DFT results

Crystal & Case & Theory & Remark & Net s spin on the atom (in its PAW sphere) [electrons] & Net p spin on the atom (in its PAW sphere) [electrons] \\
\hline
amorphous InGaZnO$_4$ (a-InGaZnO$_4$) & O atom (neighbours Ga at 1.83 Å (which has 3 O), Ga at 1.87 Å (4 O), Zn at 2.12 Å (4 O); 2.51 Å from the defect) at an O vacancy holding one H (charge 0; as H on metal; the missing O was bonded to 1 In, 1 Ga and 2 Zn; nearest metals Zn at 2.0 Å, Zn at 2.0 Å, Ga at 2.5 Å, In at 2.6 Å and Ga at 3.3 Å) & LAK on r2SCAN geometries & a learned potential made the glass; this form is never the stable one in HSE06 & 0.007 & 0.087 \\